Calculated properties

formula & space group & method & result \\
\hline
orthorhombic C$_{4}$RhTi$_{6}$ & Cmcm & r²SCAN & V$_{zz}$(Rh) -10.8 ×10²¹ V/m²; Rh quadrupolar asymmetry parameter η$_{Q}$ 0.19 \\
hexagonal Al$_{3}$Ge$_{2}$Hf$_{3}$Pd & P-62m & r²SCAN & intensity reflection coefficient at 450 nm 46 %; intensity reflection coefficient at 550 nm 55 %; intensity reflection coefficient at 633 nm 53 %; intensity reflection coefficient at 650 nm 53 % \\
Ca2CeF8 & C2/m & r²SCAN shifted to the HSE06 gap & RI at 589 nm (along b) 1.63; refractive index at 589 nm for light polarized at 9° to a 1.67; 589 nm index of refraction with vibration direction nearly normal to (001) 1.71 \\
Sr2La3NpN6 & C2/m & r²SCAN & m$_{e}$* (DOS) 1.4 m0; electron effective density of states (Nc) at room temperature 4.3e+19 cm^-3; energy separation to the next conduction band of the same spin 0.48 eV; m$_{h}$ 6.5 m0; hole density-of-states effective mass 7.8 m0; effective density of states at the valence band edge at room temperature 5.4e+20 cm^-3 \\